{"formula": "BiIn4Ag2SbTe4", "sg": "C222, No. 21", "xc": "LDA", "ΔH_f [eV per atom]": -0.1}
{"formula": "Cr4Cd2CAs", "sg": "P-3m1", "xc": "LDA", "remark": "not the ground state; doubtful: it includes the strain energy of another functional's geometry", "ΔH_f [eV per atom]": 0.3}
{"formula": "InGeBi", "sg": "Cm, No. 8", "xc": "HSE06", "ΔH_f [eV per atom]": 0.2}
{"formula": "Ir6WTa", "sg": "P-6m2, No. 187", "xc": "r2SCAN", "ΔH_f [eV per atom]": -0.6}
{"formula": "Ga3Pd2", "sg": "P63/mmc, No. 194", "xc": "rev-vdW-DF2", "ΔH_f [eV per atom]": -0.4}
{"formula": "AlCuAgLu", "sg": "F-43m, No. 216", "xc": "LDA", "ΔH_f [eV per atom]": -0.3}
{"formula": "CsPbBr3", "sg": "Amm2", "xc": "PBEsol", "ΔH_f [eV per atom]": -1.4}
{"formula": "Ca2TlKBr6", "sg": "R3, No. 146", "xc": "SCAN", "remark": "doubtful: it includes the strain energy of another functional's geometry", "ΔH_f [eV per atom]": -2.1}
{"formula": "AlW2C", "sg": "P63/mmc, No. 194", "xc": "PBEsol", "ΔH_f [eV per atom]": 0.0}
{"formula": "PtHfO4", "sg": "I41md, No. 109", "xc": "TM", "ΔH_f [eV per atom]": -2.0}
{"formula": "SnCs2ClBr5", "sg": "I4mm, No. 107", "xc": "PBEsol", "ΔH_f [eV per atom]": -1.5}
{"formula": "GaIr3Mg2", "sg": "R-3m, No. 166", "xc": "LDA", "ΔH_f [eV per atom]": -0.3}
{"formula": "Zr3Ti3Sn2Si", "sg": "P-62m", "xc": "r2SCAN+SOC", "ΔH_f [eV per atom]": -0.7}
{"formula": "RhMoSr2O6", "sg": "R-3, No. 148", "xc": "PBEsol", "ΔH_f [eV per atom]": -2.2}
{"formula": "WLuN3", "sg": "R3c, No. 161", "xc": "PET-OMat-S (machine-learned potential)", "ΔH_f [eV per atom]": -1.1}
{"formula": "GaCuAu4", "sg": "Cmmm, No. 65", "xc": "MACE-MPA-0 (machine-learned potential)", "ΔH_f [eV per atom]": -0.1}
{"formula": "LiInPb2O6", "sg": "P-31m", "xc": "MACE-MPA-0 (machine-learned potential)", "ΔH_f [eV per atom]": -1.3}
{"formula": "Co3Mn2Al2Ni", "sg": "P-4m2", "xc": "PBEsol", "ΔH_f [eV per atom]": -0.4}
{"formula": "HfCo2P2", "sg": "I4/mmm", "xc": "PBEsol", "ΔH_f [eV per atom]": -1.0}
{"formula": "Al5NiAgBa", "sg": "C2/m, No. 12", "xc": "PBEsol", "ΔH_f [eV per atom]": -0.3}
{"formula": "C12H14N2O2Se4", "sg": "P21/c, No. 14", "xc": "r2SCAN+D3(BJ)", "ΔH_f [eV per atom]": -0.1}
{"formula": "Hf2PdS6", "sg": "P-1", "xc": "r2SCAN+D3(BJ)", "ΔH_f [eV per atom]": -1.2}
{"formula": "GaAl2Zn3Rh6", "sg": "Cmmm, No. 65", "xc": "PBEsol", "ΔH_f [eV per atom]": -0.7}
{"formula": "Ga3Co2Ni", "sg": "P4/mmm, No. 123", "xc": "MS1", "ΔH_f [eV per atom]": -0.3}
{"formula": "Nb3Ru6AlNi2", "sg": "Immm", "xc": "HSE06", "ΔH_f [eV per atom]": -0.3}
{"formula": "ReSnS3Se", "sg": "C2/m, No. 12", "xc": "r2SCAN+D3(BJ)", "ΔH_f [eV per atom]": -0.3}
{"formula": "Sr2Ca2Sb2S", "sg": "I4/mmm", "xc": "r2SCAN", "ΔH_f [eV per atom]": -1.6}
{"formula": "Rh2NiTi3", "sg": "P4/mmm, No. 123", "xc": "r2SCAN", "ΔH_f [eV per atom]": -0.6}
{"formula": "Sn5C4O", "sg": "Immm", "xc": "r2SCAN", "ΔH_f [eV per atom]": 0.8}
{"formula": "ordered Ga0.625Al0.375P", "sg": "Amm2, No. 38", "xc": "BLYP", "remark": "doubtful: it includes the strain energy of another functional's geometry", "ΔH_f [eV per atom]": -0.6}
{"formula": "Sr6AsP2At3", "sg": "C2/c, No. 15", "xc": "HSE06", "ΔH_f [eV per atom]": -1.6}
{"formula": "GaCoRuV", "sg": "F-43m, No. 216", "xc": "r2SCAN", "ΔH_f [eV per atom]": -0.4}